First-principles data

NbRu2Cu [P4/mmm], in the unit cell of NbRu2Pt / r²SCAN / DOS within ~0.2 eV of E_F 0.986 states/eV per atom / average Fermi velocity 3.377 10⁵ m/s
NbMn2S6 [C2/m] / rVV10 / DOS within ~0.2 eV of E_F 0.416 states/eV per atom / DOS spin polarization near E_F -75.74 % / G_Hill 26.23 GPa / modulus of elasticity (Hill average) 65.27 GPa / highest spin moment of any atom 2.562 μ_B / ν_VRH 0.244
IrNi2Si6 [I4/mmm] / LDA / DOS within ~0.2 eV of E_F 0.171 states/eV per atom
Ti3Sn5 [Pmmm] / AM05 / DOS within ~0.2 eV of E_F 0.645 states/eV per atom
TaCo3B2 [P6/mmm] / TASK / DOS within ~0.2 eV of E_F 0.439 states/eV per atom
Rh4CuAl5 [P4/mmm] / rev-vdW-DF2 / DOS within ~0.2 eV of E_F 0.244 states/eV per atom
SrPdAs [P-6m2] / LDA (VWN) (remark: doubtful: the average over energy may be far from the value at the Fermi level itself, and can even change the other way) / DOS within ~0.2 eV of E_F 0.514 states/eV per atom
Rb2Sc2P2S [I4/mmm] / WC / DOS within ~0.2 eV of E_F 0.337 states/eV per atom
Ru3CoAl4 [Cmmm] / HSE / DOS within ~0.2 eV of E_F 0.349 states/eV per atom
Co3Pd2Fe3 [P3m1], in the unit cell of Co3Pd2Ge3 / LDA / DOS within ~0.2 eV of E_F 1.117 states/eV per atom / DOS spin polarization near E_F -50.58 % / highest spin moment of any atom 2.742 μ_B / E_MCA (positive: easy axis, negative: easy plane) -0.184 meV/atom / K_u -2.297 MJ/m³ / orbital magnetic moment of the most magnetic element 0.070 μ_B
La4SnSbTe2 [P2/m] / r²SCAN / DOS within ~0.2 eV of E_F 0.326 states/eV per atom / G_Hill 30.09 GPa / modulus of elasticity (Hill average) 75.93 GPa / ν_VRH 0.262 / longitudinal acoustic velocity (polycrystalline average) 3.878 km s⁻¹ / shear sound speed (polycrystalline) 2.203 km s⁻¹
NiCo6Ge [P-6m2] / PBEsol+SOC / DOS within ~0.2 eV of E_F 1.185 states/eV per atom / highest spin moment of any atom 1.434 μ_B / maximum absolute m_orb over all atomic sites 0.072 μ_B
WAu4 [I4/m] / HSE / DOS within ~0.2 eV of E_F 0.699 states/eV per atom / G_Hill 35.75 GPa / modulus of elasticity (Hill average) 100.9 GPa / elastic stiffness constant C11 239.2 GPa / elastic stiffness constant C12 170.8 GPa / elastic stiffness constant C13 166.6 GPa
Ir3Ge4 [R-3m] / vdW-DF-cx / DOS within ~0.2 eV of E_F 0.366 states/eV per atom
V2GaB [P6_3/mmc], in the unit cell of V2GaC / r²SCAN+rVV10 / DOS within ~0.2 eV of E_F 0.306 states/eV per atom
Pt3Cu2Zn3 [Immm] / vdW-DF3-opt1 / DOS within ~0.2 eV of E_F 0.252 states/eV per atom
CaIr2Sn7 [I4/mmm] / GGA-PBEsol / DOS within ~0.2 eV of E_F 0.433 states/eV per atom
TiNbCo5Pt [Pmm2] / MS1 (remark: doubtful: the cells may be in different spin or electronic states, so their differences needn't come from the stated change) / DOS within ~0.2 eV of E_F 0.573 states/eV per atom
C49 zirconium disilicide, pressurized to 20 GPa / GGA-PBEsol / DOS within ~0.2 eV of E_F 0.180 states/eV per atom
In2Ga2Sn3 [P-1] / BEEF-vdW / DOS within ~0.2 eV of E_F 0.451 states/eV per atom
Co5AlCu [I4mm] / r²SCAN / DOS within ~0.2 eV of E_F 0.613 states/eV per atom / DOS spin polarization near E_F -51.56 % / highest spin moment of any atom 1.904 μ_B
CrFeRhGe [F-43m] / HSE (remark: doubtful: the run may have ended in a false, metastable or unconverged electronic or spin state) / DOS within ~0.2 eV of E_F 0.858 states/eV per atom / DOS spin polarization near E_F -47.21 % / highest spin moment of any atom 2.924 μ_B
PdS [P63/mmc] / BEEF-vdW / DOS within ~0.2 eV of E_F 0.554 states/eV per atom
D03 Cu3Sn, pressurized to 8 GPa / TM / DOS within ~0.2 eV of E_F 0.199 states/eV per atom / average Fermi velocity 12.73 10⁵ m/s
WInOBr4 [C2/m], -4.5% biaxial strain in the (100) plane / r²SCAN+rVV10 / DOS within ~0.2 eV of E_F 0.781 states/eV per atom
Ni3Co [P63/mmc], -2.4% biaxial strain in the (0001) plane / MS-B86bl (remark: doubtful: the cells may be in different spin or electronic states, so their differences needn't come from the stated change) / DOS within ~0.2 eV of E_F 1.132 states/eV per atom / DOS spin polarization near E_F -73.81 % / highest spin moment of any atom 1.907 μ_B; vs expt.: unstrained Ni3Co (Fm-3m): ordered moment = 1.9 μB (for Co, neutron diffraction)
Zr2Ti4GeAs2 [Amm2], pressurized to 1.5 GPa / r²SCAN / DOS within ~0.2 eV of E_F 0.431 states/eV per atom
NbGe2O6 [P-31m] / mBEEF / DOS within ~0.2 eV of E_F 0.399 states/eV per atom
ZrInSn [Cmcm] / r²SCAN / DOS within ~0.2 eV of E_F 0.480 states/eV per atom
TiIr [P4/mmm], shear strain of +1.8% between the [001] and [100] directions / r²SCAN+rVV10 / DOS within ~0.2 eV of E_F 0.873 states/eV per atom / average Fermi velocity 4.503 10⁵ m/s / strain energy E_s 1.226 meV/atom / shear stress σ_s 1.499 GPa
Fe6CoSi [P4/mmm], biaxial ε_∥ = +1.5%, (110) plane / OFR2 / DOS within ~0.2 eV of E_F 0.720 states/eV per atom / DOS spin polarization near E_F -27.86 % / highest spin moment of any atom 2.396 μ_B
Pb5Ge2Sn3 [Imm2] / N12 / DOS within ~0.2 eV of E_F 0.230 states/eV per atom